{"formula": "trigonal BaFeSbO6", "sg": "P312", "xc": "SevenNet-0 (machine-learned potential)", "bulk modulus B [GPa]": 67}
{"formula": "tetragonal HfTiNi2Ge4", "sg": "P4mm", "xc": "MACE-MPA-0 (machine-learned potential)", "remark": "without LO-TO splitting", "highest-frequency Γ mode without LO–TO splitting [1/cm]": 253}
{"formula": "tetragonal MgCuZn2O4", "sg": "I-42m", "case": "pressure: 6 GPa", "xc": "PBEsol+DMFT", "calculated energy band gap [eV]": 3.19}
{"formula": "Al3Ga3P2As4", "sg": "P3m1", "xc": "PET-MAD-S 1.6 (machine-learned potential)", "remark": "without LO-TO splitting", "highest-frequency Γ mode without LO–TO splitting [1/cm]": 444}
{"formula": "tetragonal RbMg4As3", "sg": "P4/mmm", "xc": "DFT-PBEsol", "E_f [eV atom⁻¹]": -0.63}
{"formula": "monoclinic FePSe", "sg": "P21/c", "case": "+1.5% [001] uniaxial strain, lateral dimensions fixed", "xc": "DFT-r2SCAN", "remark": "doubtful: the gap is so narrow that the bands may be inverted", "harmonic mean of the directional hole effective masses [m0]": 1.069}
{"formula": "tetragonal FeCo4In5", "sg": "P4/mmm", "xc": "r2SCAN+rVV10", "remark": "doubtful: it includes the strain energy of another functional's geometry", "E_f [eV atom⁻¹]": 0.18}
{"formula": "La3Cr2N6", "sg": "I4/mmm", "case": "spins alternating (100) planes", "xc": "DFT-r2SCAN", "V/N [A^3/atom]": 13.5}